First-principles data

At the r²SCAN+rVV10 level, the band of the Si-O stretch of OH bonded to Si (mixed with the bend of OH bonded to Si; motion of the slab's own bonds; the lower in wavenumber of 2 such; 2 modes per cell) at the reacting site before the step O-MoOCl3* + H2O → O-MoOCl2(OH)* + HCl (earlier: MoOCl4 binds at O-H and loses Cl as HCl) on (101)-oriented alpha-cristobalite SiO$_{2}$ with 4.9 Q3 Si-OH surface sites per nm² (simulation cell of 1.6 nm²) (remark: not checked against measurements; less sure, as it couples to atoms that were held) shows an infrared intensity (per cell, field normal to the surface) of 16 km/mol.

According to PBEsol, the band of the bend of SiH bonded to three Si (4 modes per cell) beside the reacting site before the step SiH2Cl2(g) → SiHCl2* + H* (at two bonded surface atoms (bare Si and bare Si)) on H-terminated Si(110) (apart from the reaction site) (simulation cell of 1.3 nm²) (remark: not checked against measurements) has an infrared intensity (per cell, field normal to the surface) of 1.8 km/mol.

At the r²SCAN+rVV10 level, the band of the O-H stretch of OH bonded to Ga and Hf (one mode per cell) at the reacting site after the step O-H* + HfCl4 → O-HfCl3* + HCl on amorphous InGaZnO$_{4}$ with a surface OH density of 6.9 nm⁻² (simulation cell of 1.2 nm²) (remark: not checked against measurements; one small patch, and a learned potential made the glass; the product may have lower forms) shows an infrared intensity (per cell, field normal to the surface) of 15 km/mol.

At the r²SCAN+rVV10 level, the band of the Si-N stretch of NH2 bonded to Si (mixed with the motion of the slab's own bonds; rock of NH2 bonded to Si; 5 modes per cell) at the reacting site after the step N-H* + HfI4 → N-HfI3* + HI on NH$_{2}$/NH-terminated β-Si$_{3}$N$_{4}$(0001) (6.0 NH$_{2}$ nm⁻², 6.0 NH nm⁻²) (simulation cell of 1.5 nm²) (remark: not checked against measurements; the product may have lower forms) shows an infrared intensity (per cell, field normal to the surface) of 150 km/mol.

At the r²SCAN+rVV10 level, the band of the C-H stretch of CH3 bonded to two Ru (the higher in wavenumber of 2 such; one mode per cell) at the reacting site after the step AlMe3 → AlMe2* + Me* on adsorbate-free Ru(0001) (simulation cell of 1.0 nm²) (remark: not checked against measurements; the product may have lower forms) shows an infrared intensity (per cell, field normal to the surface) of 2.2 km/mol.

According to rev-vdW-DF2, the band of the bend of CH bonded to two C and Ru (the 4th highest in wavenumber of 4 such; 6 modes per cell) at the reacting site after the step O-H* + Ru(EtCp)(dmpd) → O-Ru(EtCp)* + Hdmpd (dmpd = 2,4-dimethylpentadienyl) on HfO$_{2}$($\bar{1}$11) (monoclinic, hydroxylated, terminal OH 2.3/nm², bridging OH 2.3/nm²) (simulation cell of 1.3 nm²) (remark: not checked against measurements; the product may have lower forms) has an infrared intensity (per cell, field normal to the surface) of 16 km/mol.